Simulation summary

We ran hybrid DFT (HSE06) on In₄SnS₃ [I4/mmm, No. 139] and found that its theoretical band gap Eg is 0.0 eV. When Y2ScZn [P4mm] is calculated with DFT (r2SCAN), the in-plane ρ0 × λ (⊥ c) is 21.68 10⁻¹⁶ Ω m² and the out-of-plane (c-axis) ρλ product is 38.06 10⁻¹⁶ Ω m².